DFT results

Crystal  System  Method  Remark  Result
a-HfO$_2$/a-Al$_2$O$_3$ interface with a nearby oxygen vacancy  at a depth of 5.2 Å in amorphous HfO$_2$ from interface 2, 4-fold coordinated by Hf  TASK  one site in one model; a lower structure may be missing; the same calculation in HSE06 missed its lab check  +2/0 trap level above the valence band edge of amorphous HfO$_2$ 3.44 eV
interstitial O near the interface of amorphous HfO2 on amorphous SiO2  0.7 Å into the amorphous SiO2 from interface 2, bonded to 1 Hf + 1 Si at charge 0, bonded to 2 Hf + 1 Si at charge -2  TASK  one site in one model; a metastable level in HSE06; the defect moves or rebonds away from this site; its depth differs with its charge; the same calculation in HSE06 missed its lab check  0/-1 trap level above the valence band edge of amorphous HfO$_2$ 1.40 eV